C₂₀H₂₂O₆ (No. 5) by r²SCAN+rVV10 → E above hull 214 meV/atom, cohesive energy per atom 4.89 eV/atom, volumetric mass density 1.48 g cm⁻³
FrSm₂CuS₄ (No. 63) by r²SCAN+rVV10 shifted to the HSE06 gap → refractive index n (λ → ∞) 2.41, ε_inf 5.82, index of refraction n for 589 nm light 2.57, static electronic birefringence 0.126, Δn at 589 nm 0.205, direct absorption onset at α = 1 μm⁻¹ 3.17 eV
Cs₂Sr₃I₈ (No. 12) by r²SCAN+rVV10 shifted to the HSE06 gap → refractive index n (λ → ∞) 1.75, ε_inf 3.05, index of refraction n for 589 nm light 1.79, static electronic birefringence 0.004, Δn at 589 nm 0.004, reciprocal dispersive power 26
C4H9Cl3Sn (P21/m) by r²SCAN+rVV10 → mh* along c 0.79 m₀, b-axis hole effective mass 10 m₀